DFT results

zinc-blende beryllium sulfide, under biaxial strain of -1.5% in the (110) plane by r²SCAN -> crystal density 2.413 g/cm^3, average nearest-neighbor distance 2.085 Å, shortest S nearest-neighbour distance 2.085 Å, longest S bond length in the first coordination shell 2.103 Å, out-of-plane strain ε_⊥ for the (110) orientation 0.734 %; vs experiment: unstrained BeS (ZnS type, F-43m): density 2.36 g/cm³
mercuric oxide (HgO) in P3221 by rev-vdW-DF2 -> crystal density 10.81 g/cm^3; vs experiment: density 11.14 g/cm³ (trigonal)